Simulation summary

gaseous TiCpF2⁻, triplet, anion of: (cyclopentadienyl)difluorotitanium by r2SCAN-D4//ωB97X-D3(BJ) (remark: the singlet is spin-contaminated, so the true gap may differ much; a ground state's spin is unsure) -> Eel(S = 0) − Eel(S = 1) 0.12 eV
gaseous SnEt⁻, triplet, anion of: ethyltin by r2SCAN-D4//ωB97X-D3(BJ) (remark: the singlet is spin-contaminated, so the true gap is probably about twice this) -> Eel(S = 0) − Eel(S = 1) 0.19 eV
gaseous CuO2⁻, triplet, anion of: copper dioxide by ωB97M-V//ωB97X-D3(BJ) (remark: the singlet is spin-contaminated, so the true gap is probably about twice this) -> Eel(S = 0) − Eel(S = 1) 0.11 eV
gaseous Se2, name: diselenium by PBE0-D3(BJ)//ωB97X-D3(BJ) (remark: the singlet is spin-contaminated, so the true gap is probably about twice this) -> Eel(S = 0) − Eel(S = 1) 0.23 eV
gaseous Nb(NtBu)⁻, triplet, anion of: (tert-butylimido)niobium by ωB97M-V//ωB97X-D3(BJ) (remark: the singlet is spin-contaminated, so the true gap is probably about twice this) -> Eel(S = 0) − Eel(S = 1) 0.40 eV
gaseous MoOCl(NH2), name: amidochlorooxomolybdenum by B2GP-PLYP-D3(BJ)//ωB97X-D3(BJ) (remark: the singlet is spin-contaminated, so the true gap may differ much; a ground state's spin is unsure) -> Eel(S = 0) − Eel(S = 1) 0.13 eV
gaseous Ir(O)H, name: hydridooxoiridium by ωB97M-V//ωB97X-D3(BJ) (remark: the singlet is spin-contaminated, so the true gap may differ much) -> Eel(S = 0) − Eel(S = 1) 0.17 eV
gaseous Ru(NMe2)⁻, triplet, anion of: (dimethylamido)ruthenium by PBE0-D3(BJ)//ωB97X-D3(BJ) (remark: the singlet is spin-contaminated, so the true gap is probably about twice this) -> Eel(S = 0) − Eel(S = 1) 0.40 eV
gaseous WSCl⁺, triplet, cation of: chlorosulfidotungsten by B2GP-PLYP-D3(BJ)//ωB97X-D3(BJ) (remark: the singlet is spin-contaminated, so the true gap is probably about twice this; spin-contaminated) -> Eel(S = 0) − Eel(S = 1) 0.18 eV
gaseous Ru(PH3), name: (phosphine)ruthenium by ωB97M-V//ωB97X-D3(BJ) (remark: the singlet is spin-contaminated, so the true gap is probably about twice this; a species has a lower, rearranged form) -> Eel(S = 0) − Eel(S = 1) 0.31 eV
gaseous TaCl4⁻, triplet, anion of: tantalum tetrachloride by B2GP-PLYP-D3(BJ)//ωB97X-D3(BJ) (remark: the singlet is spin-contaminated, so the true gap may differ much; a ground state's spin is unsure) -> Eel(S = 0) − Eel(S = 1) 0.03 eV
gaseous WF2Cl3⁻, triplet, anion of: trichlorodifluorotungsten by B2GP-PLYP-D3(BJ)//ωB97X-D3(BJ) (remark: the singlet is spin-contaminated, so the true gap is probably about twice this) -> Eel(S = 0) − Eel(S = 1) 0.30 eV
gaseous Ir(cod)⁻, triplet, anion of: (1,5-cyclooctadiene)iridium by B2GP-PLYP-D3(BJ)//ωB97X-D3(BJ) -> Eel(S = 0) − Eel(S = 1) 0.17 eV
gaseous Mo(EtCp)(CO)⁺, triplet, cation of: carbonyl(ethylcyclopentadienyl)molybdenum by ωB97M-V//ωB97X-D3(BJ) (remark: the singlet is spin-contaminated, so the true gap may differ much) -> Eel(S = 0) − Eel(S = 1) 0.24 eV
gaseous Ti(SH)⁺, triplet, cation of: (sulfanyl)titanium by B2GP-PLYP-D3(BJ)//ωB97X-D3(BJ) (remark: the singlet is spin-contaminated, so the true gap is probably about twice this) -> Eel(S = 0) − Eel(S = 1) 0.49 eV
gaseous MoH2Cl2, name: dichlorodihydridomolybdenum by PBE0-D3(BJ)//ωB97X-D3(BJ) (remark: the singlet is spin-contaminated, so the true gap is probably about twice this) -> Eel(S = 0) − Eel(S = 1) 0.35 eV
gaseous Pt(OH)2, name: dihydroxoplatinum by B2GP-PLYP-D3(BJ)//ωB97X-D3(BJ) (remark: the singlet is spin-contaminated, so the true gap may differ much; a ground state's spin is unsure) -> Eel(S = 0) − Eel(S = 1) 0.08 eV
gaseous IrF6⁻, triplet, anion of: iridium hexafluoride by ωB97M-V//ωB97X-D3(BJ) (remark: the singlet is spin-contaminated, so the true gap is probably about twice this) -> Eel(S = 0) − Eel(S = 1) 0.30 eV
gaseous WF(OH), name: fluoro(hydroxo)tungsten by PBE0-D3(BJ)//ωB97X-D3(BJ) (remark: the singlet is spin-contaminated, so the true gap is probably about twice this; a ground state's spin is unsure) -> Eel(S = 0) − Eel(S = 1) 0.24 eV
gaseous Nb(NMe2)2⁻, triplet, anion of: bis(dimethylamido)niobium by B2GP-PLYP-D3(BJ)//ωB97X-D3(BJ) (remark: the singlet is spin-contaminated, so the true gap is probably about twice this; spin-contaminated) -> Eel(S = 0) − Eel(S = 1) 0.09 eV
gaseous OsOF3⁺, triplet, cation of: trifluorooxoosmium by r2SCAN-D4//ωB97X-D3(BJ) -> Eel(S = 0) − Eel(S = 1) 0.26 eV
gaseous RhBr, name: rhodium monobromide by r2SCAN-D4//ωB97X-D3(BJ) (remark: the singlet is spin-contaminated, so the true gap is probably about twice this) -> Eel(S = 0) − Eel(S = 1) 0.38 eV
gaseous MoCpMe2⁺, triplet, cation of: (cyclopentadienyl)dimethylmolybdenum by PBE0-D3(BJ)//ωB97X-D3(BJ) (remark: a ground state's spin is unsure) -> Eel(S = 0) − Eel(S = 1) 0.27 eV
gaseous GeF⁻, triplet, anion of: fluorogermylidyne radical by B2GP-PLYP-D3(BJ)//ωB97X-D3(BJ) (remark: the singlet is spin-contaminated, so the true gap is probably about twice this) -> Eel(S = 0) − Eel(S = 1) 0.23 eV
gaseous Rh(MeCp), name: (methylcyclopentadienyl)rhodium by B2GP-PLYP-D3(BJ)//ωB97X-D3(BJ) (remark: the singlet is spin-contaminated, so the true gap is probably about twice this) -> Eel(S = 0) − Eel(S = 1) 0.25 eV
gaseous Zr(NEt2)⁺, triplet, rearranged, cation of: (diethylamido)zirconium by r2SCAN-D4//ωB97X-D3(BJ) (remark: the singlet is spin-contaminated, so the true gap is probably about twice this) -> Eel(S = 0) − Eel(S = 1) 0.21 eV
gaseous NMe2⁺, triplet, cation of: dimethylaminyl radical by PBE0-D3(BJ)//ωB97X-D3(BJ) (remark: a ground state's spin is unsure; the ion is taken intact, though it has a lower isomer) -> Eel(S = 0) − Eel(S = 1) 0.21 eV
gaseous Sb(OMe), name: methoxoantimony by r2SCAN-D4//ωB97X-D3(BJ) (remark: the singlet is spin-contaminated, so the true gap is probably about twice this) -> Eel(S = 0) − Eel(S = 1) 0.26 eV
gaseous Ti(NMe2)⁺, triplet, cation of: (dimethylamido)titanium by ωB97M-V//ωB97X-D3(BJ) (remark: the singlet is spin-contaminated, so the true gap is probably about twice this) -> Eel(S = 0) − Eel(S = 1) 0.37 eV
gaseous CrBr3⁺, triplet, cation of: chromium tribromide by ωB97M-V//ωB97X-D3(BJ) (remark: the singlet is spin-contaminated, so the true gap is probably about twice this; a ground state's spin is unsure; spin-contaminated) -> Eel(S = 0) − Eel(S = 1) 0.50 eV
gaseous Rh(NH3)⁻, triplet, anion of: amminerhodium by r2SCAN-D4//ωB97X-D3(BJ) (remark: the singlet is spin-contaminated, so the true gap is probably about twice this; more diffuse functions might bind the anion more; the ion is at best metastable) -> Eel(S = 0) − Eel(S = 1) 0.42 eV
gaseous TaCl(OMe)⁺, triplet, cation of: chloro(methoxo)tantalum by PBE0-D3(BJ)//ωB97X-D3(BJ) (remark: the singlet is spin-contaminated, so the true gap is probably about twice this) -> Eel(S = 0) − Eel(S = 1) 0.16 eV